First-principles data

vdW-DF2 run on atomic O adsorbed on bare CoSi2(111), ending in a Si-Co-Si trilayer, coverage 0.91 per nm² (remark: a bond of the surface opens) finished: shortest adsorbate–surface O–Si distance = 1.73 Å
PBE0-D3(BJ)//ωB97X-D3(BJ) run on gas-phase dissociative electron attachment e⁻ + SnHEt3 → SnEt3 + H⁻ (remark: not checked against measurements) finished: 0 K thermochemical threshold energy = 2.50 eV